First-principles data

formula & theory & distance from Ti to the nearest Ta [Å] \\
\hline
Ti in place of one Ta atom 4.2 Å below the Si-terminated TaSi2(10-12) surface & rev-vdW-DF2 & 3.19 \\